compound, symmetry, system, functional, remark, result
"Ge(100)-(2×1) passivated with one H per dimer atom, in which 6.3 H/nm² have been swapped for Cl", -, "reaction H(surface) + HCl(g) → Cl(surface) + H2(g), periodic surface cell, 1.28 nm² in area", rev-vdW-DF2//r2SCAN+rVV10, r2SCAN+rVV10 missed its lab check on metals, "integral reaction energy at this coverage, averaged from zero coverage -0.65 eV; mean energy change of the reaction on going from 4.7 nm⁻² to this coverage -0.58 eV"
Ti3SiC2, P63/mmc, "Ir migration by the vacancy mechanism, on Si's site, paired with a vacancy of Si", optB86b-vdW on r2SCAN geometries, not checked against measurements; activation energies built on it missed their lab check, "migration energy in the (001) plane 0.73 eV; highest saddle-point energy for solute jumps, relative to the most stable solute–vacancy pair 0.28 eV"
monoclinic HfO2, P21/c, "Nb on Hf's site next to interstitial F, charge -2, spin 1, about C1 symmetry, nucleus: O with 2 Hf at 2.00 to 2.01 Å and 1 Nb at 2.09 Å, 2.09 Å from the atom with the most spin", DFT-HSE06, "the sign means little, as η is near 1", e²qQ/h for ¹⁷O 1.79 MHz; asymmetry parameter of the electric-field-gradient (EFG) tensor 0.94
tantalum(III) nitride, "P-6m2, no. 187", "brittle cleavage along a (10-10) sheet of Pd solutes occupying Ta lattice sites, WC-type, 1/4 Pd per primitive surface cell (2.95 per nm²), neutral, cleavage plane between layers spaced 1.70 Å, one side N-terminated, the other Ta-terminated", DFT-r2SCAN, "not checked against measurements; r2SCAN probably overstates the clean faces' magnetism; the clean faces are a reconstruction, which may need heat to form", "change in relaxed ideal work of fracture per Pd atom (energy at the new surface minus that in the bulk, negative if embrittling) -0.80 eV; relaxed (W_sep − W_sep,pure)/W_sep,pure -9.1 %; Griffith work of fracture after relaxation (both fracture surfaces together) 3.79 J m-2"
gaseous MnCp(CO)2(CNMe), -, name: dicarbonyl(cyclopentadienyl)(methyl isocyanide)manganese, G0W0@ωB97X-D3(BJ)//ωB97X-D3(BJ), not checked against measurements, "EB of occupied level 1 (numbered from the HOMO, degenerate levels grouped) 6.9 eV; EB of occupied level 2 (numbered from the HOMO, degenerate levels grouped) 7.1 eV; EB of occupied level 3 (numbered from the HOMO, degenerate levels grouped) 7.4 eV; EB of occupied level 4 (numbered from the HOMO, degenerate levels grouped) 9.2 eV; EB of occupied level 5 (numbered from the HOMO, degenerate levels grouped) 12.4 eV; EB of occupied level 6 (numbered from the HOMO, degenerate levels grouped) 12.6 eV"
gaseous ZrCl(OH)3, -, name: chlorotrihydroxozirconium, binary-encounter-Bethe (BEB) theory on G0W0 levels//ωB97X-D3(BJ), not checked against measurements, total cross section for ionization by electron impact at 12 eV 0.196 Å²; total cross section for ionization by electron impact at 15 eV 1.97 Å²; total cross section for ionization by electron impact at 20 eV 5.01 Å²; total cross section for ionization by electron impact at 30 eV 9.19 Å²; total cross section for ionization by electron impact at 50 eV 12.9 Å²; total cross section for ionization by electron impact at 70 eV 14.0 Å²
the reaction RhCl(CO)2* + O* → RhCl(CO)* + CO2* on Rh(211) precovered with 7.5 O per nm², -, 1.07 nm² cell, RPBE//rev-vdW-DF2, "the barrier may be too high, as the path starts above the reactants' lowest state; the layer rearranges into a higher form than its reference, and a lower one may exist; the clean surface's value is doubtful; the barrier may be too low, as DFT didn't follow the whole path; it binds differently on the clean surface", "coverage-induced shift of the transition-state energy from its clean-surface value, both relative to the gas phase 3.37 eV"
gaseous AsH2(NiPr2), -, name: (diisopropylamino)arsine, binary-encounter-Bethe (BEB) theory on G0W0 levels//ωB97X-D3(BJ), this method missed its lab check, maximum total electron-impact ionization cross section 25.1 Å²
4H-carborundum, -, "vacancy-nitrogen pair (V_C–N_C), hk configuration on C sites, total magnetic moment 1 μ_B for q = 0 and 0 μ_B for q = -1", HISS, "such barriers missed their lab check, and real ones can be far lower", "classical electron capture barrier at charge 0 from the configuration coordinate diagram 0.21 eV; Marcus barrier for electron capture in charge state 0 0.20 eV; nonradiative hole capture barrier in the Marcus approximation, charge state -1 before capture 1.53 eV"
aqueous HF/HCl etching of the B–O bond of BF2-OSi(OH)3 (borosilicate glass cluster model), -, "3 additional explicit water molecules, 1 M preassociated etchant, associative pathway", LC-ωPBE-D3(BJ)/SMD//B3LYP-D4, "this method missed its lab check; rough, as its top isn't a saddle", "activation free energy at 25 °C (largest rise from the reactants or any earlier minimum) 71.7 kJ mol⁻¹; log₁₀(k_TST/s⁻¹) per bond (25 °C, [preassociated etchant] = 1 M) 0.2"
cubic yttrium sesquioxide, -, "hafnium-fluorine pair (Hf_Y–F_O), charge -2, spin 1, on the Y site with 6 O at a mean 2.28 Å, about C1 symmetry, nucleus: Hf with 5 O at 2.09 to 2.24 Å, part of the defect, 3.72 Å from the atom with the most spin", DFT-HSE06, -, ∫(ρ↑ − ρ↓) dV over the atom's Voronoi cell 0.136 electrons; PAW-sphere p spin population of the atom 0.004 electrons; integrated d spin density inside the atomic PAW sphere 0.058 electrons
gaseous ScBr, -, name: scandium monobromide, binary-encounter-Bethe (BEB) theory on G0W0 levels//ωB97X-D3(BJ), not checked against measurements; a ground state's spin is unsure, maximum total electron-impact ionization cross section 9.89 Å²; electron ionization (EI) cross-section peak energy 54 eV
beta-Ga2O3, C2/m, "F on O's site next to Zn on Ga's site, charge +1, spin 1/2, on the Ga site with 4 O at a mean 1.84 Å and the O site with 3 Ga at a mean 1.91 Å, about C1 symmetry, nucleus: Ga with 4 O at 1.82 to 1.88 Å, 3.21 Å from the atom with the most spin", DFT-HSE06, -, ⁶⁹Ga nuclear quadrupole coupling eQV_zz/h 20.7 MHz; asymmetry parameter of the electric-field-gradient (EFG) tensor 0.84; ∫(ρ↑ − ρ↓) dV over the atom's Voronoi cell -0.003 electrons; spin-up minus spin-down s occupation in the atom's PAW sphere -0.002 electrons; PAW-sphere p spin population of the atom -0.003 electrons; integrated d spin density inside the atomic PAW sphere 0.001 electrons
Ir(EtCp)(cod) adsorbed on Ir(211) precovered with 5.5 H per nm², -, "1.82 nm² cell, cod: 1,5-cyclooctadiene", r2SCAN+rVV10//rev-vdW-DF2, "the same calculation in rev-vdW-DF2 missed its lab check on clean surfaces; an adsorbate's ring lies on the surface, and has nearly left its metal", adsorption energy E_ads (negative = bound) -3.72 eV; adsorption energy difference from the bare surface (positive if weaker) 1.43 eV
InGaZnO4 quenched into the amorphous state at 3 K ps⁻¹, -, "In atom (bonded to 5 O at 2.10 to 2.18 Å), no defects, quench #6", DFT-r2SCAN, "such values missed their lab check, which had only other elements; a learned potential made the glass", C_Q (e²qQ/h) of ¹¹⁵In 317 MHz; EFG tensor asymmetry 0.11
"bare tetragonal SrTiO3(001), SrO-ended", -, "ordered monolayer of the alcohol C10H5F17O (R-OH → RO* + H*, R = 1H,1H,2H,2H-perfluorodecyl, H* on a surface anion), grafting density 3.3 molecules/nm², 1 per simulation cell", r2SCAN+rVV10 on rev-vdW-DF2 geometries, this kind of calculation missed its lab check; such changes were mostly too negative, "work function change upon coating (vacuum level shift, no band bending) 2.51 eV"